Computed values

HSE06 on r2SCAN geometries run on a-InGaZnO4 model prepared by cooling at 3 K/ps, O atom (bonded to 1 In, 2 Ga and 1 Zn; 3.76 Å from the defect) at an O vacancy holding one H (charge -1; as H on metal; the missing O was bonded to 3 Ga; nearest metals Ga at 1.9 Å, Ga at 2.4 Å, Ga at 2.5 Å, Ga at 2.7 Å and Zn at 3.4 Å) (remark: such values missed their lab check; a learned potential made the glass; it may ionize in a larger cell; metals trap two of the electrons, and in HSE06 such forms are almost never as stable as charge +1) finished: NQCC C_Q for ¹⁷O = -3.01 MHz